At the r2SCAN+D4 level, LuAlH5F in I4mm (remark: doubtful: it includes the strain energy of another functional's geometry) shows a mixing energy relative to LuAlF6 and LuAlH6 in the Fm-3m structure of 6.114 meV atom⁻¹. At the WC level, LuAlH4F2 in I4/mmm (remark: doubtful: it includes the strain energy of another functional's geometry) shows a mixing energy relative to LuAlF6 and LuAlH6 in the Fm-3m structure of 6.173 meV atom⁻¹.